Simulation summary

ZnGa$_2$GeO$_6$ (R3, rhombohedral) by DFT-PBEsol -> density 6.319 g/cm³, mean distance to the nearest neighbour 1.917 Å, lattice constant a 5.015 Å, lattice constant c 13.52 Å, mean distance from the Ga site to its 6 nearest neighbours 2.007 Å
Ca3Ag3As2Sb (P-62m) by DFT-PBEsol -> bulk modulus 67 GPa
Co$_2$NiAl$_2$ (R3m, rhombohedral) by PBEsol+SOC -> density of states within about 0.2 eV of the Fermi level 0.996 states/eV per atom, largest spin moment on one atom 1.050 μB, largest orbital moment on one atom, in size 0.055 μB
carbon bisulfide (Cmce, orthorhombic) by DFT-HSE06 -> theoretical smallest direct gap 3.844 eV
TiAl$_6$ (C2/m, monoclinic) by DFT-PBEsol -> volume 16 Å³/atom
Ti$_2$Ga (Cmcm, orthorhombic), [001], [100] shear strain component = +1.5% by mBEEF (remark: doubtful: the average over energy may be far from the value at the Fermi level itself, and can even change the other way) -> density of states within about 0.2 eV of the Fermi level 0.895 states/eV per atom
Ba$_6$SnO$_8$ (Fm$\bar{3}$m, cubic) by DFT-r2SCAN -> shear modulus (Hill average) 38.27 GPa, Young's modulus (Hill average) 98.88 GPa, elastic constant C12 50.96 GPa, elastic constant C44 35.75 GPa, Poisson's ratio (Hill average) 0.292
TaSi4C5 (P3m1) by DFT-HSE06 -> theoretical band gap 0.0 eV
Pb$_3$Sc$_4$O$_9$ (R3, rhombohedral) by SevenNet-0+D3(BJ) (machine-learned potential) (remark: without LO-TO splitting) -> highest zone-center phonon 706 cm-1
TiRuRhTl (F$\bar{4}$3m, cubic) by DFT-r2SCAN -> density 11.92 g/cm³, mean distance to the nearest neighbour 2.743 Å, lattice constant a 6.334 Å, mean distance from the Tl site to its 8 nearest neighbours 2.743 Å
Y$_2$C$_3$N$_6$ (C2/m, monoclinic), ε_[010] = +2%, uniaxial by DFT-r2SCAN -> volume 13 Å³/atom
Fe3Cu (P4/mmm), on the lattice of Fe3Ir by DFT-PBEsol -> density of states within about 0.2 eV of the Fermi level 0.809 states/eV per atom, mean Fermi velocity 2.454 10⁵ m/s, spin polarisation near the Fermi level -45.22 %, largest spin moment on one atom 2.585 μB